DFT (r2SCAN) predicts that CoZn (P4/mmm) has a reflectance (λ = 450 nm) of 50 %, a reflectance (λ = 550 nm) of 51 %, a reflectance (λ = 633 nm) of 57 % and a reflectance (λ = 650 nm) of 59 %.
DFT (r2SCAN) predicts that CuGaMg (Pnma) has a reflectance (λ = 450 nm) of 67 %, a reflectance (λ = 550 nm) of 65 %, a reflectance (λ = 633 nm) of 68 % and a reflectance (λ = 650 nm) of 69 %.